DFT results

We ran r2SCAN molecular dynamics on the recoil ejection of AlF2 from the surface of AlN(0001), with three F for every four top Al atoms (kick along the outward normal to the group AlF2 as a whole with ligands that it shared with its neighbours, which has 3 Al-N and 2 F-Al bonds to the surface and whose Al lies 1.69 Å below the highest atom, 1.00 nm² cell at 0 K, one trajectory after a recoil of 18.94 eV) and found that its magnetisation integrated within the AlF2 group's atomic spheres at t = 7.31 fs is 0.00 μB, its magnetisation integrated within the AlF2 group's atomic spheres at t = 15.2 fs is 0.00 μB, its magnetisation integrated within the AlF2 group's atomic spheres at t = 23.63 fs is 0.00 μB, its magnetisation integrated within the AlF2 group's atomic spheres at t = 35.3 fs is 0.00 μB, its magnetisation integrated within the AlF2 group's atomic spheres at t = 47.17 fs is 0.00 μB and its magnetisation integrated within the AlF2 group's atomic spheres at t = 60.28 fs is 0.00 μB.